First-principles data

| formula | symmetry | system | functional | remark | ionization potential [eV] |
|---|---|---|---|---|---|
| alpha-Gd2NCl3 | - | (100)-oriented surface, Cl-terminated, with Gd beneath, from the bulk band edges | r2SCAN | - | 7.00 |
| C2H3KS3 | P21/c | (001)-oriented surface, H-terminated, with S beneath, from the bulk band edges | HSE06 | - | 5.77 |
| orthorhombic yttrium molybdate | Pbcn | (010)-oriented surface, terminated by 2 O, with 2 O, Mo and 2 Mo beneath, from the bulk band edges | HSE06 | - | 10.58 |
| SrTi4O8 | C2/m | (001)-oriented surface, terminated by half a layer of Sr, with 4 O beneath, from the bulk band edges | r²SCAN+U | The ionisation energy lies outside the usual range, so it may be wrong | 1.37 |